Calculated properties

CaZn$_3$O$_4$ (space group Amm2), -2% biaxial strain parallel to (010) / LDA (remark: doubtful) / harmonic mean of the directional hole effective masses: 1.028 m_0
WNiAl2 (space group Fm-3m) / MACE-MPA-0 (machine-learned potential) / frequency of the lowest Γ-point optical mode (negative values denote imaginary frequencies): 157.5 cm⁻¹